C$_6$H$_4$KNO$_3$ [No. 14] by r2SCAN+rVV10 → mean atoms-in-molecules (AIM) charge on K 0.89 e, mean atoms-in-molecules (AIM) charge on C 0.18 e, mean atoms-in-molecules (AIM) charge on O -0.80 e, mean atoms-in-molecules (AIM) charge on N 0.22 e, mean atoms-in-molecules (AIM) charge on H 0.06 e
C$_{13}$H$_{12}$N$_4$O$_2$ [No. 2] by r2SCAN+rVV10 → mean atoms-in-molecules (AIM) charge on C 0.45 e, mean atoms-in-molecules (AIM) charge on H 0.15 e, mean atoms-in-molecules (AIM) charge on O -1.20 e, mean atoms-in-molecules (AIM) charge on N -1.31 e